Relaxed structures from a DFT study of CH adsorbed on Si-terminated NiSi2(111) precovered with 15.6 Si per nm²

They can include metastable forms and reference structures, such as a clean host or a free molecule. Learned potentials proposed many of the starting structures, and made any amorphous part.

A slab (CHNi36Si90), relaxed in rev-vdW-DF2 with the first 54 atoms held:
128
Lattice="11.5344 0 0 -5.7672 9.9891 0 0 0 27.5" pbc="T T F"
Si 0 2.22 6
Si 3.845 2.22 6
Si 7.69 2.22 6
Si -1.922 5.55 6
Si 1.922 5.55 6
Si 5.767 5.55 6
Si -3.845 8.879 6
Si 0 8.879 6
Si 3.845 8.879 6
Ni 1.922 1.11 6.785
Ni 5.767 1.11 6.785
Ni 9.612 1.11 6.785
Ni 0 4.44 6.785
Ni 3.845 4.44 6.785
Ni 7.69 4.44 6.785
Ni -1.922 7.769 6.785
Ni 1.922 7.769 6.785
Ni 5.767 7.769 6.785
Si 0 0 7.57
Si 3.845 0 7.57
Si 7.69 0 7.57
Si -1.922 3.33 7.57
Si 1.922 3.33 7.57
Si 5.767 3.33 7.57
Si -3.845 6.659 7.57
Si 0 6.659 7.57
Si 3.845 6.659 7.57
Si 1.922 1.11 9.139
Si 5.767 1.11 9.139
Si 9.612 1.11 9.139
Si 0 4.44 9.139
Si 3.845 4.44 9.139
Si 7.69 4.44 9.139
Si -1.922 7.769 9.139
Si 1.922 7.769 9.139
Si 5.767 7.769 9.139
Ni 0 0 9.924
Ni 3.845 0 9.924
Ni 7.69 0 9.924
Ni -1.922 3.33 9.924
Ni 1.922 3.33 9.924
Ni 5.767 3.33 9.924
Ni -3.845 6.659 9.924
Ni 0 6.659 9.924
Ni 3.845 6.659 9.924
Si 0 2.22 10.709
Si 3.845 2.22 10.709
Si 7.69 2.22 10.709
Si -1.922 5.55 10.709
Si 1.922 5.55 10.709
Si 5.767 5.55 10.709
Si -3.845 8.879 10.709
Si 0 8.879 10.709
Si 3.845 8.879 10.709
Si -1.898 3.314 12.285
Si 1.937 3.311 12.279
Si 5.798 3.312 12.28
Si -3.806 6.654 12.265
Si 0.014 6.654 12.264
Si 3.871 6.657 12.278
Si -5.741 9.974 12.283
Si -1.901 9.958 12.268
Si 1.948 9.974 12.285
Ni 0.025 2.2 13.085
Ni 3.867 2.171 13.055
Ni 7.712 2.204 13.086
Ni -1.897 5.546 13.057
Ni 1.923 5.553 13.05
Ni 5.823 5.557 13.055
Ni -3.817 8.857 13.071
Ni 0.015 8.864 13.064
Ni 3.878 8.868 13.09
Si 3.872 4.426 13.674
Si 1.944 1.074 13.877
Si 5.798 1.08 13.875
Si 9.635 1.096 13.903
Si 0.01 4.428 13.853
Si 7.736 4.428 13.864
Si -1.895 7.754 13.887
Si 1.94 7.772 13.858
Si 5.804 7.766 13.89
Si 0.047 2.186 15.445
Si 3.889 2.155 15.402
Si -1.875 5.54 15.412
Si 1.933 5.547 15.391
Si 5.843 5.548 15.406
Si -3.803 8.844 15.434
Si 0.031 8.856 15.421
Si 7.718 2.204 15.454
Si 3.892 8.847 15.458
Ni 3.89 4.414 15.905
Ni 0.022 4.413 16.214
Ni 7.763 4.427 16.227
Ni 1.952 7.761 16.221
Ni 1.96 1.056 16.253
Ni 5.808 1.067 16.25
Ni 9.646 1.087 16.268
Ni -1.877 7.746 16.259
Ni 5.819 7.75 16.276
Si 2.064 3.354 16.773
Si 5.704 3.376 16.832
Si 3.879 6.51 16.821
Si -1.86 3.301 17.015
Si -3.801 6.628 17.012
Si 0.056 6.627 16.982
Si -5.731 9.961 17.033
Si -1.881 9.966 17.023
Si 1.963 9.969 17.022
Si 0.045 4.434 18.643
Si 7.932 4.394 18.648
Si 1.901 7.87 18.645
Si 1.969 1.045 18.704
Si 5.816 0.986 18.673
Si 9.677 1.092 18.694
Si -1.893 7.748 18.671
Si 5.837 7.736 18.725
Si 2.11 3.393 19.117
Si 5.954 3.273 19.197
Si 3.784 6.574 19.176
Si -3.757 6.598 19.634
Si 0.044 6.658 19.58
Si 7.742 0.006 19.691
Si -1.763 3.307 19.686
Si -5.7 9.942 19.673
Si -1.875 9.928 19.663
C 5.17 4.213 20.5
Si 3.422 4.705 20.59
H 5.859 4.808 21.115

A slab (CHNi36Si90), relaxed in rev-vdW-DF2 with the first 54 atoms held:
128
Lattice="11.5344 0 0 -5.7672 9.9891 0 0 0 27.5" pbc="T T F"
Si 0 2.22 6
Si 3.845 2.22 6
Si 7.69 2.22 6
Si -1.922 5.55 6
Si 1.922 5.55 6
Si 5.767 5.55 6
Si -3.845 8.879 6
Si 0 8.879 6
Si 3.845 8.879 6
Ni 1.922 1.11 6.785
Ni 5.767 1.11 6.785
Ni 9.612 1.11 6.785
Ni 0 4.44 6.785
Ni 3.845 4.44 6.785
Ni 7.69 4.44 6.785
Ni -1.922 7.769 6.785
Ni 1.922 7.769 6.785
Ni 5.767 7.769 6.785
Si 0 0 7.57
Si 3.845 0 7.57
Si 7.69 0 7.57
Si -1.922 3.33 7.57
Si 1.922 3.33 7.57
Si 5.767 3.33 7.57
Si -3.845 6.659 7.57
Si 0 6.659 7.57
Si 3.845 6.659 7.57
Si 1.922 1.11 9.139
Si 5.767 1.11 9.139
Si 9.612 1.11 9.139
Si 0 4.44 9.139
Si 3.845 4.44 9.139
Si 7.69 4.44 9.139
Si -1.922 7.769 9.139
Si 1.922 7.769 9.139
Si 5.767 7.769 9.139
Ni 0 0 9.924
Ni 3.845 0 9.924
Ni 7.69 0 9.924
Ni -1.922 3.33 9.924
Ni 1.922 3.33 9.924
Ni 5.767 3.33 9.924
Ni -3.845 6.659 9.924
Ni 0 6.659 9.924
Ni 3.845 6.659 9.924
Si 0 2.22 10.709
Si 3.845 2.22 10.709
Si 7.69 2.22 10.709
Si -1.922 5.55 10.709
Si 1.922 5.55 10.709
Si 5.767 5.55 10.709
Si -3.845 8.879 10.709
Si 0 8.879 10.709
Si 3.845 8.879 10.709
Si -1.888 3.307 12.285
Si 1.944 3.307 12.277
Si 5.798 3.316 12.272
Si 0.017 6.643 12.262
Si -3.799 6.654 12.283
Si 3.877 6.652 12.28
Si -5.74 9.968 12.286
Si -1.903 9.96 12.268
Si 1.949 9.97 12.283
Ni 3.876 2.179 13.042
Ni 1.93 5.55 13.045
Ni 5.819 5.546 13.05
Ni 0.018 8.854 13.043
Ni 0.038 2.191 13.094
Ni 7.707 2.209 13.059
Ni -1.883 5.522 13.077
Ni -3.816 8.872 13.102
Ni 3.87 8.86 13.089
Si 3.868 4.422 13.694
Si 5.8 1.07 13.838
Si 1.968 1.097 13.904
Si 9.628 1.102 13.856
Si 0.037 4.414 13.885
Si 7.732 4.423 13.865
Si -1.892 7.739 13.869
Si 1.935 7.757 13.853
Si 5.802 7.755 13.868
Si 3.917 2.176 15.388
Si 7.714 2.201 15.411
Si -1.857 5.497 15.438
Si 1.98 5.523 15.392
Si 5.857 5.552 15.405
Si 0.031 8.815 15.389
Si 0.07 2.185 15.459
Si 3.887 8.85 15.457
Si -3.788 8.869 15.464
Ni 3.944 4.413 15.919
Ni 5.838 1.026 16.17
Ni 9.622 1.107 16.196
Ni 7.753 4.415 16.236
Ni -1.877 7.717 16.227
Ni 5.813 7.75 16.24
Ni 1.953 7.751 16.206
Ni 2.053 1.141 16.308
Ni 0.107 4.384 16.261
Si 0.104 0.022 16.843
Si 5.755 3.304 16.827
Si 3.89 6.546 16.848
Si -1.885 3.308 16.995
Si 2.132 3.405 16.988
Si -3.825 6.625 17.003
Si 0.056 6.606 16.983
Si -1.828 9.916 17.003
Si 1.967 9.938 16.982
Si 5.826 0.943 18.576
Si -0.124 4.272 18.641
Si -1.972 7.644 18.624
Si 1.823 7.648 18.647
Si 9.307 1.107 18.661
Si 2.453 1.338 18.685
Si 7.488 4.436 18.666
Si 5.615 7.705 18.751
Si 11.325 0.07 19.157
Si 5.48 3.21 19.209
Si 3.097 3.728 19.19
Si 3.7 6.254 19.181
Si 9.383 3.307 19.599
Si -0.103 6.484 19.572
Si 7.594 6.645 19.595
Si -1.737 9.817 19.596
Si 1.817 9.821 19.671
C 1.044 1.185 19.961
Si 0.955 3.079 20.425
H 1.476 0.683 20.847

A slab (CHNi36Si90), relaxed in rev-vdW-DF2 with the first 54 atoms held:
128
Lattice="11.5344 0 0 -5.7672 9.9891 0 0 0 27.5" pbc="T T F"
Si 0 2.22 6
Si 3.845 2.22 6
Si 7.69 2.22 6
Si -1.922 5.55 6
Si 1.922 5.55 6
Si 5.767 5.55 6
Si -3.845 8.879 6
Si 0 8.879 6
Si 3.845 8.879 6
Ni 1.922 1.11 6.785
Ni 5.767 1.11 6.785
Ni 9.612 1.11 6.785
Ni 0 4.44 6.785
Ni 3.845 4.44 6.785
Ni 7.69 4.44 6.785
Ni -1.922 7.769 6.785
Ni 1.922 7.769 6.785
Ni 5.767 7.769 6.785
Si 0 0 7.57
Si 3.845 0 7.57
Si 7.69 0 7.57
Si -1.922 3.33 7.57
Si 1.922 3.33 7.57
Si 5.767 3.33 7.57
Si -3.845 6.659 7.57
Si 0 6.659 7.57
Si 3.845 6.659 7.57
Si 1.922 1.11 9.139
Si 5.767 1.11 9.139
Si 9.612 1.11 9.139
Si 0 4.44 9.139
Si 3.845 4.44 9.139
Si 7.69 4.44 9.139
Si -1.922 7.769 9.139
Si 1.922 7.769 9.139
Si 5.767 7.769 9.139
Ni 0 0 9.924
Ni 3.845 0 9.924
Ni 7.69 0 9.924
Ni -1.922 3.33 9.924
Ni 1.922 3.33 9.924
Ni 5.767 3.33 9.924
Ni -3.845 6.659 9.924
Ni 0 6.659 9.924
Ni 3.845 6.659 9.924
Si 0 2.22 10.709
Si 3.845 2.22 10.709
Si 7.69 2.22 10.709
Si -1.922 5.55 10.709
Si 1.922 5.55 10.709
Si 5.767 5.55 10.709
Si -3.845 8.879 10.709
Si 0 8.879 10.709
Si 3.845 8.879 10.709
Si -1.887 3.327 12.269
Si 1.945 3.324 12.262
Si 5.798 3.322 12.277
Si -3.812 6.646 12.286
Si 0.027 6.623 12.283
Si 3.882 6.641 12.285
Si -5.739 9.976 12.283
Si -1.9 9.964 12.28
Si 1.949 9.969 12.272
Ni 0.031 2.217 13.043
Ni 3.848 2.213 13.045
Ni 7.741 2.213 13.043
Ni 0.03 8.836 13.05
Ni -1.901 5.528 13.103
Ni 1.966 5.529 13.077
Ni 5.811 5.531 13.094
Ni -3.816 8.867 13.089
Ni 3.862 8.869 13.058
Si 5.794 1.099 13.694
Si 9.664 1.101 13.838
Si 1.939 1.105 13.853
Si 0.042 4.428 13.87
Si 3.886 4.42 13.884
Si 7.724 4.407 13.906
Si -1.892 7.746 13.869
Si 1.958 7.741 13.866
Si 5.782 7.759 13.855
Si 0.071 2.225 15.389
Si 3.897 2.182 15.392
Si 7.764 2.179 15.39
Si 2.001 5.519 15.438
Si 0.043 8.8 15.406
Si 3.873 8.867 15.41
Si -1.885 5.505 15.466
Si 5.833 5.505 15.459
Si -3.798 8.856 15.456
Ni 5.84 1.036 15.919
Ni 1.954 1.091 16.206
Ni 9.722 1.09 16.17
Ni 0.069 4.427 16.229
Ni -1.882 7.74 16.241
Ni 1.976 7.726 16.238
Ni 5.775 7.76 16.194
Ni 7.728 4.31 16.312
Ni 3.946 4.373 16.259
Si 3.966 0.017 16.848
Si 7.707 0.023 16.825
Si 7.723 6.558 16.846
Si 5.806 3.109 16.99
Si -1.812 3.284 17.005
Si 1.997 3.307 16.984
Si 3.883 6.636 16.996
Si 0.04 6.66 17.006
Si -5.701 9.974 16.982
Si 9.787 1.147 18.578
Si 1.98 1.258 18.647
Si 0.087 4.548 18.627
Si 3.93 4.629 18.639
Si 7.759 3.869 18.691
Si -1.937 7.933 18.749
Si 1.829 7.944 18.669
Si 5.623 8.031 18.658
Si 4.126 0.329 19.182
Si 7.652 0.309 19.207
Si 6.012 2.112 19.192
Si 7.531 6.805 19.162
Si -1.679 3.26 19.598
Si 2.025 3.507 19.573
Si -0.032 6.752 19.6
Si 3.756 6.867 19.6
Si 0.095 0.172 19.665
C 7.185 5.164 19.966
Si 5.498 4.294 20.427
H 7.832 5.038 20.853
